Calculated properties

Within mBEEF, Hf6Fe5Ni (Immm) (remark: doubtful: it includes the strain energy of another functional's geometry) is found to have a formation energy from the elements of -0.34 eV per atom. HfTiPt9In (I4/mmm) was studied in PBEsol, where its formation energy from the elements equals -0.83 eV per atom. Within LDA, Ge3N4 (P31c) (remark: doubtful: it includes the strain energy of another functional's geometry) is found to have a formation energy from the elements of -0.46 eV per atom. Measurements on Ge3N4 (phase not stated) find a formation enthalpy of -65.3 kJ/mol (298 K). Fe15GaAl4 (P4/mmm) was studied in r2SCAN, where its formation energy from the elements equals -0.17 eV per atom. SrScPd2Al (I-4m2) was studied in MACE-MPA-0 (machine-learned potential), where its formation energy from the elements equals -0.74 eV per atom. Within HSE06, ordered Hg0.25Zn0.75Se0.75Te0.25 (Pm) is found to have a formation energy from the elements of -0.65 eV per atom. Mg2Rh2Si (P4/mbm) was studied in PET-OMat-S (machine-learned potential), where its formation energy from the elements equals -0.65 eV per atom. Within r2SCAN, LaYSi2 (Amm2) is found to have a formation energy from the elements of -0.81 eV per atom. barium metatitanate (C2/m) was studied in GAM (remark: doubtful: it includes the strain energy of another functional's geometry), where its formation energy from the elements equals -2.67 eV per atom. In experiments on BaTiO3 (P4mm), the formation enthalpy is -1659.8 kJ/mol (298 K). CaYCu2Ge2 (P-3m1) was studied in r²SCAN+SOC (remark: doubtful: it includes the strain energy of another functional's geometry), where its formation energy from the elements equals -0.65 eV per atom. Within LDA, Y2C3N6 (C2/m) (remark: doubtful: it includes the strain energy of another functional's geometry) is found to have a formation energy from the elements of -1.01 eV per atom. MgTaIrZn (F-43m) was studied in PBEsol, where its formation energy from the elements equals -0.30 eV per atom.